PdTe, (11-20) film, slab thickness of about 10 Å
functional: PBEsol
density of states within about 0.2 eV of the Fermi level: 0.592 states/eV per atom